DFT results

crystal	space group	method	Sb 5s electron count per atom (filled states)	barycentre of the filled part of the Sb 5s band referenced to the valence band edge Ev [eV]	Sb 5p electron count per atom (filled states)	barycentre of the filled part of the Sb 5p band referenced to the valence band edge Ev [eV]	O 2p electron count per atom (filled states)	barycentre of the filled part of the O 2p band referenced to the valence band edge Ev [eV]
rhombohedral InZn₂SbO₆	R3, #146	DFT-r2SCAN	0.7	-7.97	1.1	-4.60	5.1	-2.47